Calculated properties

We ran DFT (PBEsol) on a (001) slab of C₅NbTa₄ (about 9 Å thick, with titanium in place of the outermost tantalum) and found that its density of states N(E) averaged over approximately EF ± 0.2 eV is 0.200 states/eV per atom.
When the (010) surface of PtNiCu3 [Imm2] (3.5 Å film) is calculated with DFT (r2SCAN), the avg. NN distance rNN is 2.429 Å, the height difference between the highest and lowest nuclei in the film is 2.636 Å and the minimum nearest-neighbour distance is 2.385 Å.